Simulation summary

Crystal  Case  Theory  Remark  Result
gaseous GeCl3(dmp)  name: trichloro(3-dimethylaminopropyl)germane  binary-encounter-Bethe (BEB) theory on Hartree-Fock orbitals with an ωB97M-V threshold  not checked against measurements  total electron-impact ionization cross section at 10 eV 0.151 Å²; total electron-impact ionization cross section at 12 eV 0.501 Å²; total electron-impact ionization cross section at 15 eV 2.82 Å²; total electron-impact ionization cross section at 20 eV 8.79 Å²; total electron-impact ionization cross section at 30 eV 17.6 Å²; total electron-impact ionization cross section at 50 eV 25.1 Å²
K adsorbed on free-standing single-layer 2H-MoS2  -  HSE06  a carrier spreads over the cell; such sites, shapes and spins missed their lab check  total spin magnetization for charge state 0 1 μ_B; nearest-neighbor distance of the K atom (to S) in the 0 charge state 3.13 Å; elevation of the potassium atom above the sheet's outer plane of atoms with charge 0 2.51 Å; Bader partial charge on the K atom, cell charge 0 0.91 e
amorphous form of InGaZnO4  O atom (bonded to 1 Ga and 3 Zn; 3.83 Å from the defect) at interstitial H (charge -1; as a hydroxyl; nearest metals Ga at 2.5 Å, Ga at 2.5 Å, Ga at 2.8 Å, Ga at 2.9 Å and In at 3.0 Å)  r2SCAN  not checked against measurements; a learned potential made the glass; metals trap two of the electrons, and in HSE06 such forms are almost never as stable as charge +1; includes a lasting rearrangement of the glass; without the cell's charged background, about 0.2 eV higher per unit of positive charge; with the core hole its sign may differ  initial-state O 1s binding energy relative to the average for oxygen in the defect-free film 0.56 eV; ΔE_B(O 1s, initial state) with respect to the same site in the defect-free cell -0.44 eV
4H-silicon carbide  H_i, 4H polytype, charge 0, spin 1/2, about C3v symmetry, nucleus: Si with 4 C at 1.88 to 1.89 Å, 2.48 Å from the atom with the most spin, mean of 3 alike  HSE06  this charge is never the stable one; the isotropic part lacks core polarization  smallest-magnitude principal value of the ²⁹Si hyperfine tensor -14.1 MHz; ²⁹Si hyperfine parameter A_2 (principal values ordered by magnitude) -14.4 MHz; largest-magnitude principal component of A(²⁹Si) -18.3 MHz
gas-phase dissociative ionization e⁻ + HfH(iPr)3 → Hf(iPr)3⁺ (rearranged) + H + 2 e⁻  -  B2GP-PLYP-D3(BJ)//ωB97X-D3(BJ)  not checked against measurements  0 K thermochemical threshold energy 8.42 eV
Re on Ti's site in amorphous TiN  mean over sites  RPBE on r²SCAN geometries  not checked against measurements; a learned potential made the glass; sites were chosen for an easy hop of the host's atom  attractive interaction energy with a neighbouring Ti vacancy (negative if repulsive) 0.02 eV; barrier to jump into a neighbouring Ti vacancy 1.39 eV; vacancy-assisted diffusion activation energy measured from the Ti self-diffusion value (difference of migration barriers, less the binding to the vacancy) 0.39 eV
the aqueous cleavage of the Si-O bond of Si(OSiH3)2F-OSiH3 (a cluster model of SiO2) by OH⁻  3 further explicit waters, etchant at 1 mol/L, associative path  ωB97M-V/C-PCM//B3LYP-D4  this method missed its lab check; the change with temperature is unreliable  log10 of the reaction rate per bond in 1/s from the Eyring equation at 80 °C with 1 M etchant 4.2
the gas-phase dissociation ZrCl3(Me-amd) → ZrCl2(Me-amd) + Cl  Me-amd: N,N'-dimethylacetamidinato  PBE0-D3(BJ)//ωB97X-D3(BJ)  not checked against measurements  energy required to break the bond at T = 0 K 4.70 eV
half-Heusler MgPdSb  -  PBEsol  not checked against measurements  A_FS (sum of spin-up and spin-down) 27.0 Å⁻²; v_F (Fermi-surface average) 8.91 ×10⁵ m/s; electronic density of states at the Fermi energy, N(E_F) 0.409 states/(eV atom)
polar orthorhombic (Pca21) HfO2 with Ce on 3.12% of the cation sites  stress-free, one Hf31CeO64 SQS, monodomain, 1 = long axis, 3 = polarization direction with fluorite as the nonpolar reference  r2SCAN  not checked against measurements  piezoelectric strain coefficient d33 -1.7 pm/V; piezoelectric strain coefficient d31 -3.6 pm/V; piezoelectric strain coefficient d32 -1.7 pm/V; piezoelectric strain coefficient d15 -3.0 pm/V; piezoelectric strain coefficient d24 6.6 pm/V; effective piezoelectric coefficient d33,f of a clamped film along c -3.27 pm/V
single Mg atom on unsupported 1H-phase TaS2 monolayer with one substitutional O at an upper-face S site  as-landed position, atom supplied from below  rev-vdW-DF2  -  Q_B(Mg) 1.60 e; local magnetic moment on the Mg atom from Hirshfeld partitioning 0.00 μ_B; net spin moment 0 μ_B; shortest Mg–S interatomic distance 2.35 Å
H_i in a supercell of amorphous Ta2O5 between TiN(001) electrode slabs  5.7 Å off the electrode's outermost plane at interface 1, located in a-Ta2O5, 8.6×10¹³ per cm²  r2SCAN  one site in one model  electrons donated by the defect to the electrode (Bader) -0.25; Bader charge of the H atom -0.40 e; minimum bond length at the H atom (H–Ta bond) 1.92 Å
the reaction HCO* → CH* + O* on Pt(111)  -  RPBE//rev-vdW-DF2  -  forward barrier E_a,fwd, referenced to the adsorbed reactant 2.32 eV
amorphous Al2O3 with 7.2 OH/nm²  reaction O-H* + Mo(NMe2)4 → O-Mo(NMe2)3* + HNMe2 (Mo(NMe2)4 = tetrakis(dimethylamido)molybdenum) at a full inhibitor layer of aniline (bound by aniline + OH* → C6H6N* + H2O; 4.5 per nm²), less one molecule per cell,, 1.11 nm² supercell, gas pressure 10 Pa  transition-state theory on r²SCAN+rVV10  not checked against measurements; from a constrained structure, not a true saddle; one patch of a glass that a learned potential made; the final products' energy is unknown; the slab has a lower form; with estimated vibrations  log10 of the site-normalized net reaction rate in s⁻¹ at 150 °C, with competing channels neglected -55.1; log10 of the site-normalized net reaction rate in s⁻¹ at 250 °C, with competing channels neglected -45.6; log10 of the site-normalized net reaction rate in s⁻¹ at 350 °C, with competing channels neglected -39.1
amorphous SiO2 with 4.1 OH/nm²  reaction O-H* + MoCl5 → O-MoCl4* + HCl at a full inhibitor layer of (3-aminopropyl)triethoxysilane (bound by APTES + H* → SiC7H18NO2* + C2H6O; 1.4 per nm²), 1.45 nm² supercell  r²SCAN+rVV10  not checked against measurements; an unconfirmed saddle; one patch of a glass that a learned potential made; the slab has a lower form  E_TS − E(separated reactants) 0.09 eV; energy barrier with respect to the adsorbed state 0.75 eV; inhibitor-induced shift in transition-state energy (inhibited minus uninhibited surface, each at its best site) 0.51 eV
the second transition state in the aqueous cleavage of the Sn-O bond of Sn(OH)3-OSn(OH)3 (a cluster model of SnO2) by H2PO4⁻  3 further explicit waters, etchant at 1 mol/L, a path on which the metal first binds the new group; at this point: Sn-O breaks  ωB97M-V/SMD//B3LYP-D4  -  Wiberg bond order (WBO) of the tin–oxygen bond to the leaving group 0.05; intrinsic atomic orbital (IAO) charge on the Sn center 1.95 e; IAO charge on the leaving O -0.89 e